First-principles data

clean Si(001)-2×1, strained by −1.5% in its plane, neutral Ga atom on Si's site, 2.29 nm² cell by HSE06-D3(BJ)//r2SCAN+rVV10 (remark: r2SCAN+rVV10 missed its lab check; includes a rearrangement of the surface; its electronic state is in doubt; may include the trapping of the dopant's carrier) => E<sub>seg</sub>(9→2), negative = favourable -0.71 eV
zirconium nitride (Fm-3m, No. 225), P diffusing interstitially, at rest P takes a site of N and pushes that atom out, under 1 bar each of PH3 and H2, as if the solution stayed dilute and no compound formed by PBEsol + harmonic transition-state theory on rescaled r2SCAN geometries and vibrations (remark: not checked against measurements; the small cell strains the saddle, raising its energy) => log₁₀ of the permeability Φ (atoms m⁻¹ s⁻¹) at 100 °C -91.5, log₁₀ of the permeability Φ (atoms m⁻¹ s⁻¹) at 400 °C -40.3, log₁₀ of the permeability Φ (atoms m⁻¹ s⁻¹) at 800 °C -16.4
rs-Zn<sub>0.67</sub>Mg<sub>0.33</sub>O with 12.5% Y and 6.25% charge-compensating vacancies on the cation sites, stress-free, one quasi-random Zn23Mg16Y6O48 cell by r2SCAN+rVV10 => effective coordination number of O 5.3, average length of bonds to O 2.129 Å
a-HfO<sub>2</sub> (6.7 OH/nm²), S atom (in a molecule with no bond to the surface; bonded to 2 C) of intact adsorbed thiophene, coverage 0.84 per nm² by r2SCAN+rVV10 (remark: one small patch, and a learned potential made the glass) => d_S-C 1.71 Å, height z (z = 0 at the top heavy atom of the adsorbate-free surface) -1.0 Å
cleavage of the Si–O bond in the Ti silicate model cluster SiF<sub>3</sub>-OTi(OH)<sub>3</sub> by aqueous OH⁻, 3 further explicit waters, etchant at 1 mol/L, associative path by PBE0-D3(BJ)/SMD//B3LYP-D4 (remark: this method missed its lab check; includes the metal's uptake of water; the metal may hold too few waters; forms with a further bridge, which can be much lower, were left out) => ΔG‡ of TS4 (Si–O bond scission) measured from the separated reactants at 25 °C 9.8 kJ mol⁻¹, G(product complex) − G(separated reactants) at 25 °C -51.1 kJ mol⁻¹
OH-terminated α-cristobalite SiO<sub>2</sub>(101) with 4.9 single Si-OH groups per nm², band of the O-H stretch of weakly hydrogen-bonded OH bonded to Si (the lower in wavenumber of 2 such; one mode per cell) at the reacting site before the step O-SiMe3* + SiCl4 → O-SiCl3* + SiMe3Cl (earlier: SiMe3(NMe2) binds at O-H and loses NMe2 as HNMe2), 1.6 nm² cell by rev-vdW-DF2 (remark: not checked against measurements) => infrared intensity per cell for polarization perpendicular to the surface 13 km/mol
a regular O atom near the interface of SiO2 on the polar faces of 4H-SiC, 2.5 Å into the amorphous SiO2 from interface 2, the C face, (000-1), of 4H-SiC against SiO2, total charge +1, reaction: H in a bond of the channel → H on the interface's O by r²SCAN (remark: one path at one site in one model; the bonds that change differ from those named; may include a change elsewhere in the stack; only H's modes are counted; not checked against measurements) => zero-point energy contribution to the forward reaction barrier for hydrogen (¹H) -0.125 eV, zero-point vibrational energy (ZPVE) correction to the forward barrier height, deuterium case -0.089 eV, zero-point vibrational energy correction to the reverse activation barrier, ordinary hydrogen (¹H) -0.136 eV, change in reverse barrier height due to zero-point energy, D case -0.096 eV, zero-point vibrational energy (ZPVE) correction to the energy of reaction, with H 0.010 eV, zero-point energy correction to the reaction energy, with deuterium 0.007 eV
O interstitial near the amorphous HfO<sub>2</sub>/amorphous SiO<sub>2</sub> interface, 4.0 Å into the amorphous SiO2 from interface 1, bonded to 2 O at charge +2, bonded to 3 Hf at charge -2 by HSE (remark: one site in one model; the defect moves or rebonds away from this site) => M<sub>tot</sub> (spin) for charge state 0 0.00 μB, length of the shortest bond formed by the O atom, with Si, charge state 0 1.603 Å, IAO charge on the oxygen atom (q = 0) -0.91 e
amorphous In-Zn oxide (In:Zn = 1:5), O atom (bonded to 1 In and 3 Zn; 1.93 Å from the defect) at interstitial H (charge -1; as a hydroxyl; nearest metals Zn at 2.2 Å, Zn at 2.3 Å, Zn at 2.4 Å, Zn at 2.4 Å and Zn at 2.5 Å) by r²SCAN (remark: such values missed their lab check; a learned potential made the glass; metals trap two of the electrons, and in HSE06 such forms are almost never as stable as charge +1; includes a lasting rearrangement of the glass) => ¹⁷O C_Q 1.39 MHz, quadrupole asymmetry parameter η 0.40
HfO<sub>2</sub>:(Mg,Ta) in the polar Pca2₁ phase, on 6.25% and 12.5% of cation sites respectively, stress-free, one quasi-random Hf26Ta4Mg2O64 cell, uniform polarization reversal with oxygen crossing the cation planes, through Pbcm by r2SCAN+rVV10 => volume per cation site (TS) 31.99 Å^3, computed band gap (at the transition state) 3.56 eV
adsorbate-free monoclinic ZrO<sub>2</sub>(-111) surface, ordered monolayer of the alcohol C10H5F17O (R-OH → RO* + H*, R = 1H,1H,2H,2H-perfluorodecyl, H* on a surface anion) by optB88-vdW on rev-vdW-DF2 geometries (remark: this kind of calculation missed its lab check; at one density or more, protons moved, so the layer isn't quite the equation's product) => grafting density σ with the lower energy per molecule (tested at 2.25 and 3.38) 2.25 molecules/nm²
tetragonal (P42/nmc) HfO<sub>2</sub> co-doped with 3.12 at.% Mg and 6.25 at.% Ta (cation basis), stress-free, one quasi-random Hf29Ta2MgO64 cell by HSE06 on r2SCAN+rVV10 geometries (remark: not checked against measurements) => computed band gap (counting any defect levels) 5.59 eV
GaAl3P4 (P-43m), C on P's site, an ordered alloy, in the growth that favours it most, with chemical potentials relative to the elements of 0 eV for C and -1.05 eV for P by r2SCAN with HSE06 band edges + a hydrogenic model with r2SCAN's band mass (remark: not checked against measurements) => formation energy (charge 0, Fermi level at VBM) 2.24 eV
the reaction SiCl2OH* → SiCl2* + OH* on Si-terminated Mo5Si3(110) by rev-vdW-DF2 => O-Si bond length in the transition state (breaking bond) 2.45 Å, transition-state imaginary-mode wavenumber with immobile slab atoms, sign dropped 150 1/cm, Bader charge on the adsorbate in the transition state (net) -0.79 e, E<sub>ZPE</sub>(TS) − E<sub>ZPE</sub>(IS) -0.03 eV
amorphous ternary oxide containing indium and zinc in a mole ratio of 5 to 1, O atom (bonded to 2 In and 1 Zn; 2.70 Å from the defect) at interstitial H (charge +1; as a hydroxyl; nearest metals Zn at 2.4 Å, In at 2.6 Å, In at 2.7 Å, In at 3.0 Å and In at 3.1 Å) by LAK on r2SCAN geometries (remark: such values missed their lab check; a learned potential made the glass) => ¹⁷O C_Q 4.25 MHz
α-alumina (R-3c, No. 167), C-on-O substitution, net spin 1 μB at charge +3 and 0 μB at charge +2 by HISS (remark: it has rearranged away from the named sites; such values missed their lab check) => vertical photoluminescence energy for electron capture at charge +3 4.62 eV, vertical defect-to-conduction-band transition energy, initial charge +2 8.29 eV, vertical emission energy for radiative capture of a hole by the defect in charge state +2 1.15 eV, E<sub>opt</sub> (vertical), hole photoionization to the valence band from charge +3 4.83 eV
amorphous ternary oxide containing gallium and zinc in a mole ratio of 2 to 1, O atom (bonded to 2 Ga and 1 Zn; 3.30 Å from the defect) at interstitial H (charge +1; as a hydroxyl; nearest metals Ga at 2.5 Å, Ga at 2.6 Å, Ga at 2.7 Å, Zn at 2.9 Å and Ga at 2.9 Å) by HSE06 on r2SCAN geometries (remark: such values missed their lab check; a learned potential made the glass; includes a lasting rearrangement of the glass) => ¹⁷O C_Q 5.31 MHz
gaseous PtS, name: platinum monosulfide by G0W0@ωB97X-D3(BJ)//ωB97X-D3(BJ) (remark: not checked against measurements) => binding energy of occupied level 1, counted from the highest, with levels of like energy grouped 9.0 eV, binding energy of occupied level 2, counted from the highest, with levels of like energy grouped 9.2 eV, binding energy of occupied level 3, counted from the highest, with levels of like energy grouped 9.3 eV, binding energy of occupied level 4, counted from the highest, with levels of like energy grouped 9.3 eV, binding energy of occupied level 5, counted from the highest, with levels of like energy grouped 9.8 eV, binding energy of occupied level 6, counted from the highest, with levels of like energy grouped 11.0 eV
zinc blende gallium antimonide (F-43m, No. 216), Zn–vacancy complex (Zn<sub>Ga</sub>–V<sub>Sb</sub>), in its lowest form at each charge by HSE (remark: a charge isn't stable at this strain; not checked against measurements) => (+2/0) charge transition level above the VBM at -1.5% hydrostatic volume change -0.005 eV, charge transition level ε(+2/0) relative to the VBM at -2% biaxial strain in the (001) plane, most favorable defect orientation -0.215 eV, ε(+2/0) − E<sub>VBM</sub> for the lowest-energy orientation under [110] uniaxial stress at -1% strain -0.035 eV
Zn-doped polar orthorhombic Hf<sub>0.5</sub>Zr<sub>0.5</sub>O<sub>2</sub> (Pca2₁) with Zn on 3.12% of cation sites and charge-compensating vacancies on 1.56% of O sites, clamped to the polar phase's (111) plane at +2% biaxial strain, in its own lowest orientation, one quasi-random Zr16Hf15ZnO63 cell by r²SCAN (remark: not checked against measurements) => minimum pseudocubic lattice parameter 5.093 Å, intermediate pseudocubic lattice parameter 5.118 Å, longest pseudocubic axis 5.317 Å
bare Ru(0001), band of the rock of CH3 bonded to N (mixed with the antisymmetric N-C stretch of CH3 bonded to N; the 3rd highest in wavenumber of 3 such; 6 modes per cell) at the reacting site after the step Ti(NMe2)4 → Ti(NMe2)3* + NMe2*, 1.0 nm² cell by GGA-PBEsol (remark: not checked against measurements; the product may have lower forms) => infrared intensity per cell for polarization perpendicular to the surface 1.1 km/mol
Al(CH3CH(CH2)CH3)2Cl adsorbed on Al/Cu-terminated θ-CuAl2(101) by RPBE//rev-vdW-DF2 (remark: the same calculation in rev-vdW-DF2 missed its lab check) => energy of adsorption (negative = exothermic) -0.22 eV, reaction energy to form it from solid aluminum and gaseous CH<sub>4</sub>, HCl and H<sub>2</sub> 5.03 eV
4H-silicon carbide, vanadium-on-Si substitution complexed with interstitial C, 4H polytype, charge +1, C3v symmetry by HSE06 at r2SCAN's lattice (remark: the ground state's spin is unsure) => carbon–carbon bond distance in the defect centre 1.317 Å
a-InGaZnO<sub>4</sub> (cooling rate 3 K/ps), Zn atom (bonded to 4 O at 1.96 to 2.03 Å), defect-free, quenched sample 6 by HSE06 on r2SCAN geometries (remark: such values missed their lab check; a learned potential made the glass) => C_Q (e²qQ/h) of ⁶⁷Zn 8.4 MHz
rhombohedral (R3m) InGaZnO<sub>4</sub> in which 1% of the O is replaced by H ([H] = 4.9×10²⁰ cm⁻³), crystal with Ga and Zn in separate layers, periodic array of neutral dopants, site beside 1 Ga and 3 Zn, at the undoped r2SCAN lattice, no spin-orbit coupling by TASK on r2SCAN geometries (remark: the same calculation in HSE06 missed its lab check) => computed dopant-induced band-gap change ΔE<sub>g</sub> between host-derived band edges 0.054 eV
a-InGaZnO (In:Ga:Zn = 2:3:1), Ga atom (bonded to 4 O; 3.17 Å from the defect) at interstitial H (charge -1; as a hydroxyl; nearest metals Ga at 2.3 Å, In at 2.7 Å, In at 2.8 Å, In at 3.1 Å and Ga at 3.2 Å) by r²SCAN (remark: not checked against measurements; a learned potential made the glass; it may ionize in a larger cell; metals trap two of the electrons, and in HSE06 such forms are almost never as stable as charge +1; without the cell's charged background, about 0.2 eV higher per unit of positive charge; with the core hole its sign may differ) => Ga 1s binding energy shift without final-state effects, relative to the Ga average in the defect-free film 0.29 eV, defect-induced initial-state shift in the Ga 1s binding energy of the same atom 0.10 eV
gas-phase oxidative addition NbHCp2 + SiH4 → NbH2(SiH3)Cp2 by collision theory for hard spheres 5 Å across (remark: not checked against measurements; no saddle was found, and the real rate may be far lower; needs a change of spin, so may be far slower; may be far slower at low pressure) => base-10 logarithm of an upper bound to the singlet-path bimolecular rate constant in cm³ molecule⁻¹ s⁻¹ at 100 °C in the high-pressure limit -9.4, base-10 logarithm of an upper bound to the singlet-path bimolecular rate constant in cm³ molecule⁻¹ s⁻¹ at 200 °C in the high-pressure limit -9.3, base-10 logarithm of an upper bound to the singlet-path bimolecular rate constant in cm³ molecule⁻¹ s⁻¹ at 300 °C in the high-pressure limit -9.3, base-10 logarithm of an upper bound to the singlet-path bimolecular rate constant in cm³ molecule⁻¹ s⁻¹ at 400 °C in the high-pressure limit -9.3
pristine (0001) facet of Re, ordered monolayer of the amine C6H7N (R-NH2 → RNH2*, R = phenyl), 5.08 molecules per nm², 2 per cell by rev-vdW-DF2 (remark: this kind of calculation missed its lab check; such changes were mostly too negative; not every molecule is bonded to the surface) => work-function modification Δϕ due to the coating -1.90 eV
2H-MoTe2 (P63/mmc), interstitial H by G₀W₀@r2SCAN + r2SCAN+rVV10 relaxation energies (remark: not converged with the cell's size; not checked against measurements) => (0/+) CTL above the VBM 0.87 eV
gas-phase proton-transfer reaction Al(CH<sub>3</sub>)<sub>2</sub>Cl + HBr → Al(CH<sub>3</sub>)<sub>2</sub>Br + HCl by transition-state theory with Eckart tunneling on PBE0-D3(BJ)//ωB97X-D3(BJ) (remark: the same calculation in ωB97M-V missed its lab check on rates; overstated, as the saddle lies below the reactants) => log₁₀ of the rate coefficient in cm³ molecule⁻¹ s⁻¹ at 100 °C in the high-pressure limit -10.4, log₁₀ of the rate coefficient in cm³ molecule⁻¹ s⁻¹ at 200 °C in the high-pressure limit -11.0, log₁₀ of the rate coefficient in cm³ molecule⁻¹ s⁻¹ at 300 °C in the high-pressure limit -11.3, log₁₀ of the rate coefficient in cm³ molecule⁻¹ s⁻¹ at 400 °C in the high-pressure limit -11.5
amorphous In2O3, O atom (bonded to 3 In; 3.49 Å from the defect) at interstitial H (charge +1; as a hydroxyl; nearest metals In at 2.7 Å, In at 2.7 Å, In at 2.7 Å, In at 3.2 Å and In at 3.8 Å) by r²SCAN (remark: such values missed their lab check; a learned potential made the glass; the structure isn't a minimum in HSE06) => ¹⁷O C_Q 6.36 MHz, quadrupole asymmetry parameter η 0.18
gas-phase reaction Al(CH3CH(CH3)O)(CH3)2 + SiF(OSiH3)3 → Al(CH3CH(CH3)O)(CH3)F + Si(CH3)(OSiH3)3, second reactant: a molecular model of a fluoride; surface modeled: silica by transition-state theory with Eckart tunneling on PW6B95-D3(BJ)//ωB97X-D3(BJ) (remark: not checked against measurements; a lower saddle may exist) => log₁₀ of the rate coefficient in cm³ molecule⁻¹ s⁻¹ at 100 °C in the high-pressure limit -24.6, log₁₀ of the rate coefficient in cm³ molecule⁻¹ s⁻¹ at 200 °C in the high-pressure limit -23.2, log₁₀ of the rate coefficient in cm³ molecule⁻¹ s⁻¹ at 300 °C in the high-pressure limit -22.2, log₁₀ of the rate coefficient in cm³ molecule⁻¹ s⁻¹ at 400 °C in the high-pressure limit -21.5